Simulation summary

At the DFT-r2SCAN level, (111) cleavage through a layer of substitutional Ca on Rh sites in Rh (Fm-3m) (Ca coverage 4.0 atoms nm⁻² or 1 per 4 primitive 1×1 cells, no net cell charge, cleavage through a 2.19 Å interlayer gap) (remark: r2SCAN probably overstates the clean faces' magnetism) shows a traction at a rigid opening displacement of 2.2 Å of 4.92 GPa.